Relaxed structures from a DFT study of interstitial C at the Si core of the Lomer edge dislocation in SiC (F-43m)

They can include metastable forms and reference structures, such as a clean host or a free molecule. Learned potentials proposed many of the starting structures, and made any amorphous part.

The defect in the dipole's cell (C281Si280, net moment 2 μB), relaxed in r2SCAN:
561
Lattice="15.3561 -15.482 -1.5404 15.3562 15.482 1.5401 0 0 12.3218" pbc="T T T"
Si 15.277 -13.828 0
C 13.894 -12.652 0
C 16.914 -12.732 0
Si 15.745 -9.396 0
Si 18.831 -9.45 0
Si 12.736 -9.315 0
Si 9.73 -9.202 0
C 20.443 -8.366 0
C 14.276 -8.26 0
C 17.317 -8.309 0
C 8.191 -8.188 0.001
C 11.271 -8.201 0
Si 6.649 -5.154 0.001
Si 9.724 -5.15 0.001
Si 12.731 -5.061 0.002
Si 15.733 -4.988 0
Si 18.825 -4.953 0
Si 21.969 -4.884 0
Si 25.121 -4.881 0
C 8.186 -4.166 0.002
C 5.171 -4.06 0
C 11.192 -4.043 0.003
C 14.166 -3.902 0
C 17.22 -3.862 0
C 20.343 -3.795 0
C 26.743 -3.793 0
C 23.543 -3.696 0
Si 6.993 -1.034 0.001
Si 9.318 -0.994 0.008
Si 4.086 -0.74 -0.025
Si 12.213 -0.671 -0.001
Si 1.084 -0.599 -0.001
Si 15.264 -0.583 0
Si 18.364 -0.517 0
Si 28.712 -0.521 0
Si 21.553 -0.365 0
Si 25.529 -0.366 0
C 15.034 -14.915 1.541
Si 14.066 -11.564 1.54
Si 17.11 -11.639 1.539
C 18.762 -10.57 1.538
C 15.659 -10.488 1.541
C 12.674 -10.37 1.541
Si 8.189 -7.176 1.541
Si 11.272 -7.179 1.541
Si 14.286 -7.191 1.541
Si 17.327 -7.196 1.54
Si 20.441 -7.213 1.539
Si 23.551 -7.21 1.541
C 6.643 -6.169 1.541
C 9.735 -6.168 1.541
C 12.777 -6.11 1.541
C 15.79 -6.082 1.54
C 18.872 -6.081 1.54
C 21.992 -6.041 1.54
Si 8.18 -3.159 1.541
Si 5.232 -3.019 1.541
Si 11.113 -2.994 1.54
Si 14.044 -2.818 1.54
Si 17.102 -2.76 1.54
Si 20.26 -2.669 1.54
Si 26.822 -2.669 1.541
Si 23.542 -2.539 1.54
C 6.754 -2.047 1.541
C 9.586 -2.018 1.541
C 3.88 -1.792 1.541
C 12.449 -1.751 1.54
C 15.472 -1.67 1.54
C 18.566 -1.613 1.54
C 28.51 -1.618 1.54
C 21.774 -1.482 1.54
C 25.308 -1.483 1.54
Si 5.884 1.239 1.54
Si 10.338 1.483 1.541
Si 2.954 1.57 1.54
Si 13.395 1.608 1.541
C 7.598 1.685 1.54
Si 16.446 1.664 1.54
Si 19.451 1.759 1.54
Si 27.634 1.757 1.54
Si 22.258 2.087 1.54
Si 24.83 2.086 1.54
C 4.646 2.617 1.54
C 8.664 2.576 1.541
C 11.736 2.685 1.541
C 14.816 2.763 1.541
C 17.838 2.832 1.54
C 20.709 3.051 1.54
C 26.38 3.052 1.54
C 23.545 3.324 1.54
Si 6.642 5.933 1.54
Si 9.793 5.978 1.54
Si 12.928 6.052 1.54
Si 15.998 6.09 1.54
Si 19.003 6.167 1.54
Si 22.007 6.28 1.541
C 8.203 7.109 1.54
C 11.326 7.148 1.54
C 14.434 7.186 1.54
C 17.464 7.222 1.54
C 20.467 7.28 1.541
Si 18.991 10.409 1.54
Si 12.909 10.534 1.54
Si 15.991 10.487 1.539
C 14.507 11.617 1.539
C 17.551 11.563 1.537
Si 15.297 -13.827 3.079
C 13.907 -12.652 3.081
C 16.953 -12.73 3.08
Si 18.829 -9.451 3.078
Si 15.745 -9.396 3.081
Si 12.736 -9.315 3.081
Si 9.73 -9.202 3.081
C 20.44 -8.367 3.077
C 14.276 -8.261 3.081
C 17.316 -8.308 3.08
C 8.19 -8.189 3.081
C 11.271 -8.201 3.081
Si 6.649 -5.154 3.081
Si 9.724 -5.15 3.08
Si 12.731 -5.061 3.08
Si 15.733 -4.988 3.081
Si 18.824 -4.953 3.08
Si 21.968 -4.884 3.081
Si 25.12 -4.881 3.082
C 8.186 -4.166 3.079
C 5.171 -4.06 3.082
C 11.192 -4.043 3.078
C 14.166 -3.902 3.081
C 17.22 -3.863 3.081
C 20.342 -3.795 3.081
C 26.742 -3.793 3.082
C 23.542 -3.696 3.081
Si 6.993 -1.034 3.08
Si 9.319 -0.994 3.073
Si 4.086 -0.74 3.106
Si 12.213 -0.671 3.082
Si 1.084 -0.599 3.082
Si 15.264 -0.583 3.081
Si 18.364 -0.517 3.081
Si 28.712 -0.52 3.081
Si 21.553 -0.365 3.081
Si 25.529 -0.365 3.081
C 5.719 0.27 3.124
C 10.51 0.393 3.076
C 2.734 0.485 3.084
C 13.6 0.517 3.08
C 16.68 0.575 3.081
C 19.769 0.672 3.081
C 27.311 0.671 3.081
C 22.725 1.07 3.081
C 24.36 1.069 3.081
Si 4.895 3.728 3.072
Si 8.314 3.654 3.121
Si 11.528 3.781 3.087
Si 14.638 3.856 3.081
Si 17.673 3.921 3.081
Si 20.617 4.103 3.081
Si 26.476 4.103 3.081
Si 23.546 4.29 3.081
C 6.628 4.752 3.065
C 9.853 4.843 3.099
C 13.01 4.941 3.085
C 16.088 5 3.082
C 19.065 5.113 3.081
C 22.019 5.274 3.081
C 25.075 5.274 3.081
Si 11.309 8.289 3.084
Si 14.412 8.293 3.082
Si 17.447 8.288 3.081
Si 20.462 8.301 3.081
C 9.747 9.446 3.082
C 12.869 9.412 3.082
C 15.943 9.399 3.081
C 18.954 9.365 3.081
Si 17.659 12.639 3.081
Si 14.617 12.716 3.081
C 16.236 13.796 3.081
C 15.056 -14.911 4.621
Si 14.07 -11.564 4.621
Si 17.117 -11.636 4.62
C 18.759 -10.568 4.62
C 15.662 -10.49 4.621
C 12.676 -10.371 4.621
Si 8.19 -7.176 4.621
Si 11.272 -7.179 4.621
Si 14.285 -7.191 4.621
Si 17.326 -7.196 4.62
Si 20.44 -7.214 4.62
Si 23.546 -7.211 4.622
C 6.643 -6.169 4.621
C 9.735 -6.167 4.62
C 12.776 -6.109 4.62
C 15.79 -6.082 4.621
C 18.871 -6.082 4.62
C 21.99 -6.042 4.621
Si 8.185 -3.161 4.618
Si 5.238 -3.023 4.625
Si 11.117 -2.998 4.617
Si 14.044 -2.818 4.621
Si 17.102 -2.76 4.621
Si 20.259 -2.669 4.621
Si 26.823 -2.668 4.622
Si 23.541 -2.539 4.621
C 6.758 -2.051 4.623
C 9.595 -2.022 4.61
C 3.887 -1.796 4.641
C 12.451 -1.751 4.621
C 15.472 -1.67 4.622
C 18.565 -1.613 4.621
C 28.515 -1.616 4.622
C 21.773 -1.482 4.621
C 25.309 -1.482 4.621
Si 6.164 1.396 4.598
Si 10.162 1.452 4.616
Si 3.016 1.578 4.616
Si 13.347 1.601 4.62
Si 16.43 1.663 4.621
Si 19.446 1.759 4.621
Si 27.641 1.757 4.62
Si 22.257 2.087 4.621
Si 24.832 2.086 4.621
C 8.244 2.42 4.599
C 4.755 2.644 4.618
C 11.622 2.665 4.62
C 14.779 2.761 4.621
C 17.825 2.832 4.621
C 20.705 3.051 4.621
C 26.384 3.051 4.621
C 23.545 3.324 4.621
Si 6.634 5.929 4.617
Si 9.787 5.974 4.635
Si 12.922 6.051 4.626
Si 15.995 6.09 4.622
Si 19.001 6.167 4.621
Si 22.007 6.279 4.621
C 8.197 7.107 4.621
C 11.321 7.148 4.63
C 14.43 7.185 4.624
C 17.462 7.222 4.622
C 20.466 7.28 4.621
Si 18.991 10.409 4.622
Si 12.908 10.534 4.623
Si 15.991 10.487 4.623
C 14.507 11.617 4.623
C 17.55 11.563 4.625
Si 15.306 -13.824 6.161
C 13.912 -12.652 6.161
C 16.963 -12.73 6.161
Si 15.745 -9.396 6.161
Si 18.827 -9.449 6.161
Si 12.736 -9.315 6.161
Si 9.73 -9.203 6.161
C 20.435 -8.364 6.161
C 14.276 -8.26 6.161
C 17.315 -8.308 6.161
C 8.191 -8.189 6.161
C 11.271 -8.201 6.161
Si 6.652 -5.155 6.161
Si 9.726 -5.151 6.16
Si 12.732 -5.061 6.16
Si 15.734 -4.988 6.161
Si 18.825 -4.954 6.161
Si 21.967 -4.884 6.161
Si 25.119 -4.881 6.161
C 8.189 -4.165 6.159
C 5.175 -4.062 6.164
C 11.194 -4.044 6.158
C 14.167 -3.902 6.161
C 17.22 -3.863 6.161
C 20.342 -3.795 6.161
C 26.744 -3.792 6.162
C 23.542 -3.695 6.161
Si 7.029 -1.041 6.16
Si 9.333 -1.023 6.158
Si 4.156 -0.695 6.163
Si 12.202 -0.669 6.161
Si 1.11 -0.592 6.161
Si 15.257 -0.582 6.161
Si 18.361 -0.516 6.161
Si 28.723 -0.519 6.161
Si 21.553 -0.365 6.161
Si 25.533 -0.365 6.161
C 5.88 0.367 6.162
C 10.485 0.388 6.158
C 2.784 0.504 6.162
C 13.586 0.519 6.161
C 16.672 0.577 6.161
C 19.766 0.673 6.161
C 27.32 0.672 6.161
C 22.726 1.069 6.161
C 24.362 1.069 6.161
Si 8.201 3.571 6.157
Si 4.904 3.751 6.159
Si 11.482 3.768 6.162
Si 14.619 3.854 6.161
Si 17.665 3.92 6.161
Si 20.614 4.103 6.161
Si 26.478 4.103 6.161
Si 23.546 4.29 6.161
C 6.601 4.769 6.157
C 9.793 4.79 6.162
C 12.983 4.927 6.162
C 16.076 4.996 6.161
C 19.06 5.111 6.161
C 22.017 5.273 6.161
C 25.075 5.273 6.161
Si 11.306 8.288 6.166
Si 14.41 8.292 6.164
Si 17.446 8.288 6.162
Si 20.463 8.3 6.162
C 9.744 9.445 6.163
C 12.868 9.412 6.165
C 15.942 9.398 6.164
C 18.954 9.364 6.162
Si 17.663 12.638 6.171
Si 14.621 12.718 6.163
C 16.244 13.799 6.164
C 15.056 -14.911 7.701
Si 14.07 -11.563 7.702
Si 17.117 -11.636 7.702
C 18.759 -10.568 7.703
C 15.662 -10.49 7.701
C 12.676 -10.371 7.701
Si 8.191 -7.176 7.701
Si 11.272 -7.179 7.701
Si 14.285 -7.19 7.701
Si 17.327 -7.196 7.702
Si 20.44 -7.214 7.703
Si 23.546 -7.211 7.701
C 6.645 -6.17 7.701
C 9.736 -6.167 7.701
C 12.776 -6.109 7.701
C 15.79 -6.082 7.702
C 18.871 -6.082 7.702
C 21.99 -6.042 7.701
Si 8.188 -3.164 7.701
Si 5.247 -3.02 7.701
Si 11.122 -3.003 7.701
Si 14.043 -2.817 7.701
Si 17.101 -2.76 7.701
Si 20.259 -2.669 7.701
Si 26.826 -2.668 7.701
Si 23.542 -2.539 7.701
C 6.766 -2.047 7.701
C 9.601 -2.033 7.702
C 3.917 -1.77 7.702
C 12.449 -1.751 7.701
C 15.47 -1.669 7.701
C 18.564 -1.613 7.701
C 28.521 -1.614 7.701
C 21.773 -1.481 7.701
C 25.312 -1.481 7.701
Si 6.224 1.426 7.702
Si 10.149 1.442 7.702
Si 3.038 1.589 7.702
Si 13.337 1.601 7.701
Si 16.425 1.663 7.701
Si 19.444 1.759 7.701
Si 27.645 1.758 7.701
Si 22.257 2.087 7.701
Si 24.833 2.086 7.701
C 8.201 2.406 7.702
C 4.774 2.648 7.702
C 11.606 2.661 7.701
C 14.772 2.76 7.701
C 17.822 2.832 7.701
C 20.704 3.05 7.701
C 26.386 3.05 7.701
C 23.545 3.324 7.701
Si 6.627 5.934 7.702
Si 9.763 5.948 7.701
Si 12.911 6.044 7.701
Si 15.99 6.087 7.701
Si 18.999 6.166 7.701
Si 22.007 6.279 7.701
C 8.191 7.105 7.702
C 11.306 7.134 7.702
C 14.422 7.179 7.701
C 17.459 7.219 7.701
C 20.466 7.279 7.701
Si 18.993 10.407 7.703
Si 12.91 10.537 7.702
Si 15.992 10.487 7.704
C 14.51 11.619 7.703
C 17.554 11.562 7.708
Si 15.297 -13.827 9.243
C 13.907 -12.652 9.242
C 16.953 -12.73 9.242
Si 18.829 -9.451 9.244
Si 15.745 -9.396 9.241
Si 12.736 -9.315 9.241
Si 9.73 -9.202 9.242
C 20.44 -8.367 9.246
C 14.276 -8.26 9.241
C 17.316 -8.309 9.242
C 8.191 -8.188 9.242
C 11.271 -8.201 9.242
Si 6.652 -5.155 9.242
Si 9.726 -5.151 9.242
Si 12.732 -5.062 9.243
Si 15.734 -4.988 9.242
Si 18.825 -4.953 9.242
Si 21.968 -4.884 9.241
Si 25.121 -4.881 9.24
C 8.189 -4.166 9.243
C 5.175 -4.063 9.239
C 11.195 -4.044 9.244
C 14.167 -3.902 9.241
C 17.22 -3.863 9.241
C 20.342 -3.795 9.241
C 26.744 -3.793 9.241
C 23.543 -3.696 9.241
Si 7.029 -1.041 9.243
Si 9.333 -1.023 9.245
Si 4.156 -0.695 9.24
Si 12.202 -0.67 9.242
Si 1.11 -0.593 9.242
Si 15.257 -0.582 9.242
Si 18.361 -0.516 9.242
Si 28.723 -0.519 9.242
Si 21.553 -0.365 9.242
Si 25.533 -0.365 9.242
C 5.88 0.367 9.241
C 10.485 0.387 9.245
C 2.784 0.504 9.242
C 13.585 0.519 9.242
C 16.672 0.577 9.241
C 19.766 0.673 9.241
C 27.321 0.672 9.241
C 22.726 1.069 9.242
C 24.362 1.069 9.242
Si 8.201 3.571 9.246
Si 4.904 3.751 9.244
Si 11.482 3.768 9.241
Si 14.619 3.853 9.241
Si 17.666 3.92 9.242
Si 20.614 4.103 9.242
Si 26.478 4.103 9.242
Si 23.546 4.29 9.242
C 6.601 4.769 9.246
C 9.793 4.79 9.241
C 12.983 4.927 9.241
C 16.076 4.996 9.241
C 19.06 5.111 9.242
C 22.017 5.273 9.242
C 25.075 5.273 9.241
Si 11.306 8.287 9.237
Si 14.409 8.29 9.24
Si 17.446 8.286 9.241
Si 20.464 8.3 9.241
C 9.744 9.445 9.241
C 12.868 9.411 9.239
C 15.941 9.395 9.241
C 18.955 9.362 9.241
Si 17.679 12.65 9.242
Si 14.628 12.72 9.241
C 16.257 13.805 9.242
C 15.034 -14.915 10.781
Si 14.066 -11.564 10.782
Si 17.11 -11.638 10.783
C 18.762 -10.57 10.784
C 15.659 -10.488 10.781
C 12.674 -10.37 10.782
Si 8.19 -7.176 10.782
Si 11.272 -7.179 10.782
Si 14.286 -7.191 10.782
Si 17.327 -7.196 10.782
Si 20.441 -7.213 10.783
Si 23.551 -7.21 10.781
C 6.644 -6.169 10.782
C 9.736 -6.167 10.783
C 12.777 -6.109 10.783
C 15.79 -6.082 10.782
C 18.872 -6.081 10.782
C 21.992 -6.041 10.782
Si 8.185 -3.161 10.785
Si 5.238 -3.023 10.778
Si 11.117 -2.998 10.786
Si 14.044 -2.818 10.781
Si 17.102 -2.76 10.781
Si 20.26 -2.669 10.782
Si 26.824 -2.669 10.781
Si 23.542 -2.539 10.781
C 6.758 -2.051 10.78
C 9.595 -2.022 10.793
C 3.886 -1.797 10.762
C 12.45 -1.751 10.782
C 15.472 -1.67 10.781
C 18.565 -1.613 10.781
C 28.515 -1.617 10.781
C 21.774 -1.482 10.782
C 25.31 -1.482 10.781
Si 6.164 1.396 10.805
Si 10.162 1.452 10.787
Si 3.016 1.578 10.787
Si 13.347 1.601 10.782
Si 16.43 1.663 10.782
Si 19.446 1.759 10.782
Si 27.641 1.757 10.782
Si 22.257 2.087 10.782
Si 24.832 2.086 10.782
C 8.244 2.42 10.804
C 4.755 2.643 10.785
C 11.622 2.665 10.783
C 14.779 2.761 10.782
C 17.825 2.832 10.782
C 20.705 3.051 10.782
C 26.384 3.051 10.782
C 23.545 3.324 10.782
Si 6.634 5.929 10.786
Si 9.787 5.974 10.768
Si 12.922 6.051 10.777
Si 15.995 6.089 10.781
Si 19.002 6.167 10.781
Si 22.008 6.279 10.782
C 8.197 7.107 10.782
C 11.321 7.148 10.773
C 14.43 7.183 10.779
C 17.462 7.22 10.781
C 20.467 7.28 10.782
Si 18.993 10.407 10.78
Si 12.91 10.535 10.779
Si 15.992 10.486 10.778
C 14.51 11.618 10.78
C 17.554 11.561 10.775
C 5.719 0.269 12.279
C 10.51 0.393 12.327
C 2.734 0.485 12.319
C 13.6 0.517 12.322
C 16.68 0.575 12.322
C 19.769 0.672 12.322
C 27.311 0.671 12.322
C 22.725 1.07 12.322
C 24.36 1.069 12.322
Si 4.895 3.728 12.331
Si 8.314 3.654 12.282
Si 11.528 3.781 12.316
Si 14.638 3.856 12.322
Si 17.673 3.921 12.322
Si 20.617 4.103 12.322
Si 26.476 4.103 12.322
Si 23.546 4.29 12.322
C 6.628 4.751 12.338
C 9.853 4.842 12.304
C 13.01 4.941 12.318
C 16.088 5 12.321
C 19.065 5.113 12.322
C 22.019 5.274 12.322
C 25.075 5.274 12.322
Si 11.309 8.289 12.318
Si 14.412 8.292 12.32
Si 17.448 8.288 12.321
Si 20.463 8.3 12.322
C 9.747 9.446 12.321
C 12.87 9.411 12.32
C 15.944 9.398 12.32
C 18.955 9.365 12.321
Si 17.663 12.637 12.312
Si 14.621 12.717 12.32
C 16.244 13.798 12.319
